Calculated properties

## Ba1 Cr1 O6 Te1 (C2)
r2SCAN results
one-dimensional r.m.s. amplitude of vibration of barium atoms at 0 K: 0.039 Å
one-dimensional r.m.s. amplitude of vibration of chromium atoms at 0 K: 0.039 Å
one-dimensional r.m.s. amplitude of vibration of tellurium atoms at 0 K: 0.031 Å
one-dimensional r.m.s. amplitude of vibration of oxygen atoms at 0 K: 0.058 Å

## As4 Be1 Mg1 Sn2 (I-4)
r²SCAN+rVV10 results
one-dimensional r.m.s. amplitude of vibration of magnesium atoms at 0 K: 0.059 Å
one-dimensional r.m.s. amplitude of vibration of beryllium atoms at 0 K: 0.071 Å
one-dimensional r.m.s. amplitude of vibration of tin atoms at 0 K: 0.039 Å
one-dimensional r.m.s. amplitude of vibration of arsenic atoms at 0 K: 0.043 Å

## Cl17 P1 W6 (C2)
r²SCAN+U+rVV10 results
one-dimensional r.m.s. amplitude of vibration of tungsten atoms at 0 K: 0.035 Å
one-dimensional r.m.s. amplitude of vibration of phosphorus atoms at 0 K: 0.045 Å
one-dimensional r.m.s. amplitude of vibration of chlorine atoms at 0 K: 0.057 Å

## Ag1 O7 P2 Sc1 (C2)
r2SCAN results
one-dimensional r.m.s. amplitude of vibration of silver atoms at 0 K: 0.052 Å
one-dimensional r.m.s. amplitude of vibration of scandium atoms at 0 K: 0.041 Å
one-dimensional r.m.s. amplitude of vibration of phosphorus atoms at 0 K: 0.040 Å
one-dimensional r.m.s. amplitude of vibration of oxygen atoms at 0 K: 0.059 Å